Calculated properties

Within GGA-PBE, YScSb₄ (Amm2) is found to have a ΔHf of -0.59 eV per atom.
MnGaSe2I (P2/m) was studied in MACE-MPA-0 (machine-learned potential) (remark: not the ground state; without LO-TO splitting), where its highest Γ-point phonon frequency equals 223 cm⁻¹.
AuScSe2 (P3m1) (-1.2% biaxial strain in the (11-20) plane) was studied in GGA-PBEsol (remark: without LO-TO splitting), where its highest Γ-point phonon frequency equals 269 cm⁻¹.
Within AM05+U, K₂SrH₂Br₂ (P4/mmm) is found to have a hole effective mass (harmonic mean over directions) of 1.124 m_e.
CuSn4 (Ccce) was studied in GGA-PBEsol, where its ΘD (elastic) equals 178.2 K.
TaMo₆ (Fmmm) (uniaxially strained by +2% along [010]) was studied in GGA-PBE, where its mean atomic volume equals 16.2 Å³/atom.
Within GGA-PBEsol, KAlMo2O8 (P-3m1) (at 6 GPa) is found to have a ΔV/V0 of -11.13 %.
When BiSe (P-3m1) is measured, the formation enthalpy is -46.1 kJ/mol (298.15 K). BiSe (F-43m) was studied in PBE+D4 (remark: doubtful: it includes the strain energy of another functional's geometry), where its ΔHf equals 0.16 eV per atom.